Calculations on GaAlAs2 (P-4m2) with Be on 3.12% of the Al sites (3.4×10²⁰ cm⁻³) (ordered alloy, periodic array of neutral dopants, at the undoped r2SCAN lattice, no spin-orbit coupling) with TASK on r²SCAN geometries (remark: not checked against measurements) yield a distance of the Fermi level below the top of the valence band when as many holes are added to the undoped host's rigid bands of 0.126 eV and a N(E_F) of the undoped host with rigid bands at the same hole concentration of 4.5e+21 per eV per cm³.